Crystal; Method; Volume per atom [A^3/atom]
colquiriite-type FeCaLiF6; HSE06; 12.5